SiH3(NiPr2)/β-Si3N4(0001) with 6.0 F nm⁻² and 6.0 NH nm⁻² (coverage 0.67 per nm², intact) was studied in r²SCAN+rVV10, where its minimum nonbonded H(ads)···H(surf) distance equals 2.05 Å. Within r²SCAN+rVV10, W(NtBu)2(NMe2)2 adsorbed on Si(111), with one H on each top Si atom (coverage 0.65 per nm², intact) is found to have a minimum nonbonded H(ads)···H(surf) distance of 2.38 Å. HF adsorbed on diamond(100)-(2×1) with one H on each dimer atom (coverage 0.99 per nm², intact) was studied in r²SCAN+rVV10, where its minimum nonbonded H(ads)···H(surf) distance equals 1.92 Å and its largest change in F–H bond distance upon adsorption equals 0.005 Å.